crystal  case  theory  remark  result
a-S-Si-Ge (33 at.% Si and 32 at.% Ge, balance S)  -  r²SCAN with HSE06's shift  a learned potential made the glass  real part of the refractive index at 1550 nm 3.203
amorphous CaMgSi2O6  Cu on Mg's site, mean over sites  DFT (r2SCAN)  the same calculation in HSE06 failed its lab check; a learned potential made the glass  charge-state transition level (+/0) referenced to the VBM -0.14 eV; acceptor ionization energy (0/-) 2.21 eV
a-Te-Sb-Si (32 at.% Sb and 13 at.% Si, balance Te)  -  r²SCAN+rVV10  a learned potential made the glass  ⟨Z*⟩ of Sb 2.24 e; ⟨Z*⟩ of Si 1.71 e; ⟨Z*⟩ of Te -1.73 e
a-As-Se-Ge (35 at.% Se and 25 at.% Ge, balance As)  -  r²SCAN with HSE06's shift  a learned potential made the glass  real part of the refractive index at 1550 nm 3.376